Calculated properties

## gas-phase reaction GaCl2(Me-amd) → GaCl(Me-amd) + Cl, Me-amd: N,N'-dimethylacetamidinato
PBE0-D3(BJ) results
remark: not checked against measurements
reaction enthalpy for bond cleavage at 298 K: 433.8 kJ/mol
reaction entropy at 298 K and 1 bar: 134 J/(mol K)

## neutral Ne atom interacting with a neutral Te atom in vacuum, most stable electronic state found, E = 0 for the dissociated atoms
scalar-relativistic r2SCAN results
remark: not checked against measurements
interaction energy ΔE_int at 0.2 Å: 9388.5 eV
interaction energy ΔE_int at 0.25 Å: 5782.4 eV
interaction energy ΔE_int at 0.3 Å: 3826.0 eV
interaction energy ΔE_int at 0.35 Å: 2668.8 eV
interaction energy ΔE_int at 0.4 Å: 1907.8 eV
interaction energy ΔE_int at 0.45 Å: 1378.8 eV